tetragonal Rh2YLaB2N2 [P4mm]
functional: r2SCAN meta-GGA
mean imaginary dielectric constant ε₂ due to interband transitions at wavelengths of 800 to 2500 nm: 8.3

hexagonal In3IrRhZr3 [P-6]
functional: r2SCAN meta-GGA
unscreened Drude plasma energy: 3.45 eV
smallest principal value of unscreened ħω_p: 2.39 eV
lowest plasmon energy: 14.56 eV
solar absorptivity of the opaque material: 41 %
visible transmittance T_vis at a film thickness of 10 nm: 19 %
hyperbolic bandwidth: 0.00 eV

orthorhombic CaCrO5As [P212121]
functional: r2SCAN+U
formation energy per atom: -2.30 eV per atom

trigonal LiRbSbCl6 [P312]
functional: r2SCAN+rVV10
calculated band gap: 0.36 eV

orthorhombic WHf2CaO8 [Cmmm]
functional: r2SCAN meta-GGA
44 component of the elastic stiffness tensor in Voigt notation: 62.8 GPa
55 component of the elastic stiffness tensor in Voigt notation: 96.9 GPa
66 component of the elastic stiffness tensor in Voigt notation: 37.0 GPa

orthorhombic SnZn5Sc2 [Cmcm]
functional: r2SCAN meta-GGA
shortest Zn–Zn distance: 2.44 angstrom
Zn–Sn nearest-neighbor distance: 2.57 angstrom
Sc–Zn nearest-neighbor distance: 2.90 angstrom
Sc–Sn nearest-neighbor distance: 3.10 angstrom

tetragonal CmAsO4 [I41/a]
functional: r2SCAN meta-GGA
total magnetic moment: 0.00 μB per formula unit

orthorhombic PdLa2N [Cmcm]
functional: r2SCAN meta-GGA
R(450 nm): 34 %
R(550 nm): 39 %
R(633 nm): 47 %
R(650 nm): 47 %

Cu4GaGe [Imma]
functional: r2SCAN meta-GGA
hyperbolic bandwidth: 0.00 eV
mean imaginary dielectric constant ε₂ due to interband transitions at wavelengths of 800 to 2500 nm: 57

trigonal Mn2CdBr6 [P-31m]
functional: r2SCAN+U+rVV10
splitting between the top valence band and the next same-spin band: 0.00 eV

Sc8Au2C3N3 [P-3m1]
functional: r2SCAN meta-GGA
Sc–C nearest-neighbor distance: 2.17 angstrom
Sc–N nearest-neighbor distance: 2.19 angstrom
Sc–Au nearest-neighbor distance: 2.86 angstrom

triclinic V2Nb4Ti3 [P-1]
functional: r2SCAN meta-GGA
net spin moment: 0.00 μB per atom